DFT results

We ran r²SCAN on hexagonal Y3PdAl3Sn2 (P-62m) and found that its stiffness coefficient c11 is 119 GPa, its stiffness coefficient c12 is 56.9 GPa, its stiffness coefficient c13 is 56.2 GPa, its stiffness coefficient c33 is 159 GPa and its stiffness coefficient c44 is 73.8 GPa. We ran r²SCAN on orthorhombic SrRh2Si2 (Fddd) and found that its stiffness coefficient c44 is 52.7 GPa, its stiffness coefficient c55 is 63.2 GPa and its stiffness coefficient c66 is 32.3 GPa. We ran r²SCAN on CaPd9In2 (P4/mmm) and found that its stiffness coefficient c11 is 161 GPa, its stiffness coefficient c12 is 124 GPa, its stiffness coefficient c13 is 128 GPa, its stiffness coefficient c33 is 162 GPa, its stiffness coefficient c44 is 64.1 GPa and its stiffness coefficient c66 is 60.7 GPa. We ran r²SCAN on La2ZnPtO6 (P21/c) and found that its stiffness coefficient c46 is -5.7 GPa.